Computed values

NbGe2 on Si(111) by r2SCAN meta-GGA -> interfacial energy 1.25 J/m2